1. scandium manganese germanide (ScMnGe) (space group No. 189), (112̄1) slab: r2SCAN (remark: on the MnGe side of (11−21), C next to Mn, H to Mn and Sc) barrier to splitting adsorbed CH4 in r2SCAN 0.95 eV, barrier to splitting gaseous CH4 in r2SCAN 0.715 eV, transition-state energy for splitting CH4 in r2SCAN 0.72 eV
2. yttrium germanide (Y₄Ge₃) (space group No. 220), (211) slab: r2SCAN (remark: on the first side of (211), C next to Y, H to Ge and Y) barrier to splitting adsorbed CH4 in r2SCAN 0.98 eV, barrier to splitting gaseous CH4 in r2SCAN 0.685 eV, energy of CH4's fragments side by side in r2SCAN 0.16 eV, transition-state energy for splitting CH4 in r2SCAN 0.68 eV
3. lithium niobium oxide (Li₆Nb₂O₇) (space group No. 2), (001) slab: r2SCAN (remark: on (001), C next to Li, H to O) barrier to splitting adsorbed CH4 in r2SCAN 1.45 eV, barrier to splitting gaseous CH4 in r2SCAN 1.276 eV, energy of CH4's fragments side by side in r2SCAN 1.19 eV, transition-state energy for splitting CH4 in r2SCAN 1.28 eV
4. intermetallic Eu₅Pt₂ (space group No. 15), (100) slab: r2SCAN (remark: on (100), C next to Eu, H to Eu and Pt) barrier to splitting adsorbed CH4 in r2SCAN 0.97 eV, barrier to splitting gaseous CH4 in r2SCAN 0.876 eV, energy of CH4's fragments side by side in r2SCAN -0.42 eV, transition-state energy for splitting CH4 in r2SCAN 0.88 eV
5. Pb₂GeTeSe₂ (space group No. 156), (112̄0) slab: r2SCAN (remark: on (11−20), C next to Pb, H to Ge) barrier to splitting adsorbed CH4 in r2SCAN 2.31 eV, barrier to splitting gaseous CH4 in r2SCAN 2.212 eV, energy of CH4's fragments side by side in r2SCAN 1.56 eV, transition-state energy for splitting CH4 in r2SCAN 2.21 eV
6. chalcopyrite magnesium germanium arsenide, (110) slab: r2SCAN (remark: on (110), C next to Mg, H to As) barrier to splitting adsorbed CH4 in r2SCAN 1.75 eV, barrier to splitting gaseous CH4 in r2SCAN 1.62 eV, energy of CH4's fragments side by side in r2SCAN 1.25 eV, transition-state energy for splitting CH4 in r2SCAN 1.62 eV
7. ThMnAl (space group Imma), (121) surface: r2SCAN (remark: on (121), next to Mn) barrier to splitting adsorbed CH4 in r2SCAN 1.05 eV, barrier to splitting gaseous CH4 in r2SCAN 0.84 eV, transition-state energy for splitting CH4 in r2SCAN 0.84 eV
8. scandium zirconium nitride (ScZr₂N₃) (space group No. 71), (103) slab: r2SCAN (remark: on (103), C next to Zr, H to N and Zr) barrier to splitting adsorbed CH4 in r2SCAN 1.25 eV, barrier to splitting gaseous CH4 in r2SCAN 1.124 eV, transition-state energy for splitting CH4 in r2SCAN 1.12 eV
9. intermetallic Ba₅Ga₅Sn (space group No. 187), (0001) slab: r2SCAN (remark: on the first side of (0001), C next to Ba, H to Ba and Sn) barrier to splitting adsorbed CH4 in r2SCAN 1.12 eV, barrier to splitting gaseous CH4 in r2SCAN 0.996 eV, energy of CH4's fragments side by side in r2SCAN 0.30 eV, transition-state energy for splitting CH4 in r2SCAN 1.00 eV
10. calcium silicide (Ca₉Si₅) (space group No. 176), (112̄0) slab: r2SCAN (remark: on (11−20), C next to Ca, H to Ca and Si) barrier to splitting adsorbed CH4 in r2SCAN 0.68 eV, barrier to splitting gaseous CH4 in r2SCAN 0.524 eV, energy of CH4's fragments side by side in r2SCAN -0.58 eV, transition-state energy for splitting CH4 in r2SCAN 0.52 eV
11. Al₃AgAs₂Te₂ (space group No. 115), (001) slab: r2SCAN (remark: on (001), next to Ag) barrier to splitting adsorbed CH4 in r2SCAN 1.98 eV, barrier to splitting gaseous CH4 in r2SCAN 1.902 eV, energy of CH4's fragments side by side in r2SCAN 1.89 eV, transition-state energy for splitting CH4 in r2SCAN 1.90 eV
12. Hf2ZnAl3 (space group R-3m), (10-11) surface: r2SCAN (remark: on the Hf side of (10−11), next to Hf) barrier to splitting adsorbed CH4 in r2SCAN 0.79 eV, barrier to splitting gaseous CH4 in r2SCAN 0.479 eV, energy of CH4's fragments side by side in r2SCAN -0.56 eV, transition-state energy for splitting CH4 in r2SCAN 0.48 eV
13. intermetallic Y₃Pd (space group No. 62), (010) slab: r2SCAN (remark: on (010), next to Y) barrier to splitting adsorbed CH4 in r2SCAN 0.69 eV, barrier to splitting gaseous CH4 in r2SCAN 0.533 eV, energy of CH4's fragments side by side in r2SCAN -1.39 eV, transition-state energy for splitting CH4 in r2SCAN 0.53 eV
14. Ag2HgSiTeSe3 (space group Cm), (010) surface: r2SCAN (remark: on (010), C next to Ag, H to Ag and Se) barrier to splitting adsorbed CH4 in r2SCAN 1.97 eV, barrier to splitting gaseous CH4 in r2SCAN 1.847 eV, transition-state energy for splitting CH4 in r2SCAN 1.85 eV
15. scandium hafnium germanide (Sc₅Hf₅Ge₆) (space group No. 38), (100) slab: r2SCAN (remark: on the Sc side of (100), next to Sc) barrier to splitting adsorbed CH4 in r2SCAN 0.65 eV, barrier to splitting gaseous CH4 in r2SCAN 0.339 eV, transition-state energy for splitting CH4 in r2SCAN 0.34 eV
16. Sc6O5 (space group C2/m), (10-1) surface: r2SCAN (remark: on (10−1), next to Sc) barrier to splitting adsorbed CH4 in r2SCAN 1.20 eV, barrier to splitting gaseous CH4 in r2SCAN 1.027 eV, energy of CH4's fragments side by side in r2SCAN -0.60 eV, transition-state energy for splitting CH4 in r2SCAN 1.03 eV
17. Nb5Ga4 (space group P63/mcm), (10-10) surface: r2SCAN (remark: on the Nb side of (10−10), next to Nb) barrier to splitting adsorbed CH4 in r2SCAN 0.43 eV, barrier to splitting gaseous CH4 in r2SCAN 0.076 eV, energy of CH4's fragments side by side in r2SCAN -1.64 eV, transition-state energy for splitting CH4 in r2SCAN 0.08 eV
18. intermetallic YZnSn (space group No. 194), (101̄4) slab: r2SCAN (remark: on (10−14), C next to Y, H to Y and Zn) barrier to splitting adsorbed CH4 in r2SCAN 1.10 eV, barrier to splitting gaseous CH4 in r2SCAN 0.83 eV, transition-state energy for splitting CH4 in r2SCAN 0.83 eV
19. intermetallic Co₃Ni₅ (space group No. 10), (012) slab: r2SCAN (remark: on (012), next to Ni) barrier to splitting adsorbed CH4 in r2SCAN 0.92 eV, barrier to splitting gaseous CH4 in r2SCAN 0.862 eV, transition-state energy for splitting CH4 in r2SCAN 0.86 eV
20. chalcopyrite copper gallium telluride (space group No. 122), (110) slab: r2SCAN (remark: on (110), C next to Ga, H to Ga and Te) barrier to splitting adsorbed CH4 in r2SCAN 1.97 eV, barrier to splitting gaseous CH4 in r2SCAN 1.887 eV, transition-state energy for splitting CH4 in r2SCAN 1.89 eV
21. europium vanadium oxide (Eu₂VO₄) (space group No. 139), (100) slab: r2SCAN (remark: on (100), C next to V, H to O and V) barrier to splitting adsorbed CH4 in r2SCAN 0.98 eV, barrier to splitting gaseous CH4 in r2SCAN 0.781 eV, transition-state energy for splitting CH4 in r2SCAN 0.78 eV
22. Rh2HfAl (space group Fm-3m), (110) surface: r2SCAN (remark: on (110), C next to Hf, H to Hf and Rh) barrier to splitting adsorbed CH4 in r2SCAN 0.84 eV, barrier to splitting gaseous CH4 in r2SCAN 0.568 eV, transition-state energy for splitting CH4 in r2SCAN 0.57 eV
23. intermetallic Ta₃Ni₇ (space group No. 2), (011̄) slab: r2SCAN (remark: on (01−1), C next to Ni, H to Ni and Ta) barrier to splitting adsorbed CH4 in r2SCAN 0.46 eV, barrier to splitting gaseous CH4 in r2SCAN 0.273 eV, transition-state energy for splitting CH4 in r2SCAN 0.27 eV
24. intermetallic Ta₅Ni (space group No. 12), (001) slab: r2SCAN (remark: on the Ta side of (001), next to Ta) barrier to splitting adsorbed CH4 in r2SCAN 0.59 eV, barrier to splitting gaseous CH4 in r2SCAN 0.436 eV, energy of CH4's fragments side by side in r2SCAN -1.16 eV, transition-state energy for splitting CH4 in r2SCAN 0.44 eV